Task: estimate the r2SCAN result for ZrCu3Ga (P2_1/m).
Answer: mean Bader effective charge Q_B of Zr 1.57 e, mean Bader effective charge Q_B of Cu -0.52 e and mean Bader effective charge Q_B of Ga -0.01 e

Q: What does r2SCAN+U give for Co2Ti3Sb(PO4)6 (P1)?
A: The mean Bader effective charge Q_B of Co is 1.52 e, the mean Bader effective charge Q_B of Ti is 2.39 e, the mean Bader effective charge Q_B of Sb is 2.14 e, the mean Bader effective charge Q_B of P is 3.90 e and the mean Bader effective charge Q_B of O is -1.49 e.

Q: What does r2SCAN give for NbFe4Ir (F-43m)?
A: The mean Bader effective charge Q_B of Nb is 1.27 e, the mean Bader effective charge Q_B of Fe is -0.02 e and the mean Bader effective charge Q_B of Ir is -1.18 e.

Task: estimate the r2SCAN+rVV10 result for C14H12Br4Hg2N4 (P-1).
Answer: mean Bader effective charge Q_B of Hg 0.77 e, mean Bader effective charge Q_B of C 0.15 e, mean Bader effective charge Q_B of N -0.73 e, mean Bader effective charge Q_B of H 0.08 e and mean Bader effective charge Q_B of Br -0.42 e

Q: What does r2SCAN give for La4Ir2Sn (Cmcm)?
A: The mean Bader effective charge Q_B of La is 1.35 e, the mean Bader effective charge Q_B of Ir is -1.83 e and the mean Bader effective charge Q_B of Sn is -1.71 e.

Q: What does r2SCAN give for Sc2TiIn (Cmcm)?
A: The mean Bader effective charge Q_B of Sc is 1.21 e, the mean Bader effective charge Q_B of Ti is -0.26 e and the mean Bader effective charge Q_B of In is -2.17 e.

Q: What does r2SCAN+rVV10 give for CsReO2F4 (P-42_1m)?
A: The mean Bader effective charge Q_B of Cs is 0.96 e, the mean Bader effective charge Q_B of Re is 3.26 e, the mean Bader effective charge Q_B of O is -0.77 e and the mean Bader effective charge Q_B of F is -0.67 e.

Task: estimate the r2SCAN result for MgAu4 (Imma).
Answer: mean Bader effective charge Q_B of Mg 1.65 e and mean Bader effective charge Q_B of Au -0.41 e

Task: estimate the r2SCAN result for Rb2ThSi3O9 (P6_3/m).
Answer: mean Bader effective charge Q_B of Rb 0.89 e, mean Bader effective charge Q_B of Th 2.89 e, mean Bader effective charge Q_B of Si 3.32 e and mean Bader effective charge Q_B of O -1.63 e

Task: estimate the r2SCAN+rVV10 result for AuAlTe2 (P1).
Answer: mean Bader effective charge Q_B of Au -0.50 e, mean Bader effective charge Q_B of Al 2.00 e and mean Bader effective charge Q_B of Te -0.75 e

Q: What does r2SCAN give for Sr2YSbO6 (Fm-3m)?
A: The mean Bader effective charge Q_B of Sr is 1.65 e, the mean Bader effective charge Q_B of Y is 2.21 e, the mean Bader effective charge Q_B of Sb is 3.10 e and the mean Bader effective charge Q_B of O is -1.43 e.

Q: What does r2SCAN give for ZrTaO4 (I4_1md)?
A: The mean Bader effective charge Q_B of Zr is 2.57 e, the mean Bader effective charge Q_B of Ta is 2.77 e and the mean Bader effective charge Q_B of O is -1.34 e.

Task: estimate the r2SCAN+rVV10 result for BiIn2AlS6 (C2/c).
Answer: mean Bader effective charge Q_B of Bi 1.42 e, mean Bader effective charge Q_B of In 1.40 e, mean Bader effective charge Q_B of Al 2.33 e and mean Bader effective charge Q_B of S -1.09 e

Task: estimate the r2SCAN result for Ca8Rh2Ir (Cm).
Answer: mean Bader effective charge Q_B of Ca 1.13 e, mean Bader effective charge Q_B of Rh -3.03 e and mean Bader effective charge Q_B of Ir -2.98 e

Q: What does r2SCAN give for LaHfTaO6 (P-31c)?
A: The mean Bader effective charge Q_B of La is 2.30 e, the mean Bader effective charge Q_B of Hf is 2.69 e, the mean Bader effective charge Q_B of Ta is 3.01 e and the mean Bader effective charge Q_B of O is -1.33 e.

Task: estimate the r2SCAN result for MgRh6Ge4 (P-6m2).
Answer: mean Bader effective charge Q_B of Mg 1.64 e, mean Bader effective charge Q_B of Rh -0.48 e and mean Bader effective charge Q_B of Ge 0.32 e

Task: estimate the r2SCAN result for Ca5Au2 (C2/c).
Answer: mean Bader effective charge Q_B of Ca 1.18 e and mean Bader effective charge Q_B of Au -2.96 e

Q: What does r2SCAN give for Y4NiIr3 (Pmmm)?
A: The mean Bader effective charge Q_B of Y is 1.65 e, the mean Bader effective charge Q_B of Ni is -1.17 e and the mean Bader effective charge Q_B of Ir is -1.81 e.

Q: What does r2SCAN+rVV10 give for LaAcTh2Sb4 (P2/m)?
A: The mean Bader effective charge Q_B of La is 1.54 e, the mean Bader effective charge Q_B of Ac is 1.68 e, the mean Bader effective charge Q_B of Th is 1.78 e and the mean Bader effective charge Q_B of Sb is -1.69 e.

Task: estimate the r2SCAN+U result for MnMoO3(SeO3)·H2O (P-1).
Answer: mean Bader effective charge Q_B of Mn 1.64 e, mean Bader effective charge Q_B of Mo 2.83 e, mean Bader effective charge Q_B of H 0.65 e, mean Bader effective charge Q_B of Se 2.09 e and mean Bader effective charge Q_B of O -1.12 e

Q: What does r2SCAN give for Ti5TaCo6 (Cmmm)?
A: The mean Bader effective charge Q_B of Ti is 1.33 e, the mean Bader effective charge Q_B of Ta is 0.77 e and the mean Bader effective charge Q_B of Co is -1.24 e.

Task: estimate the r2SCAN+rVV10 result for Sr4SbAsBr2 (P2/m).
Answer: mean Bader effective charge Q_B of Sr 1.45 e, mean Bader effective charge Q_B of Sb -1.97 e, mean Bader effective charge Q_B of As -2.03 e and mean Bader effective charge Q_B of Br -0.90 e

Task: estimate the r2SCAN result for AuTc(PO4)2 (P-1).
Answer: mean Bader effective charge Q_B of Au 1.04 e, mean Bader effective charge Q_B of Tc 2.30 e, mean Bader effective charge Q_B of P 3.88 e and mean Bader effective charge Q_B of O -1.39 e

Task: estimate the r2SCAN result for Nb3IrN (Cmcm).
Answer: mean Bader effective charge Q_B of Nb 1.24 e, mean Bader effective charge Q_B of Ir -1.91 e and mean Bader effective charge Q_B of N -1.80 e